Simulation summary

A Ga atom (bonded to 5 O; 2.44 Å from the defect) at interstitial H (charge -1; as a hydroxyl; nearest metals Ga at 2.4 Å, Ga at 2.5 Å, Ga at 2.5 Å, Ga at 2.7 Å and Ga at 2.8 Å) in a-InGaO (In:Ga = 1:5) was studied in HSE06 on r2SCAN geometries (remark: such values missed their lab check; a learned potential made the glass; metals trap two of the electrons, and in HSE06 such forms are almost never as stable as charge +1), where its ⁷¹Ga quadrupole coupling constant (C_Q) equals -26.7 MHz.
A Ga atom (bonded to 4 O; 3.93 Å from the defect) at interstitial H (charge -1; as a hydroxyl; nearest metals Ga at 2.5 Å, Ga at 2.8 Å, Ga at 2.8 Å, Ga at 2.8 Å and Zn at 3.2 Å) in a-GaZnO (Ga:Zn = 5:1) was studied in LAK on r2SCAN geometries (remark: such values missed their lab check; a learned potential made the glass; metals trap two of the electrons), where its ⁷¹Ga quadrupole coupling constant (C_Q) equals 16.7 MHz.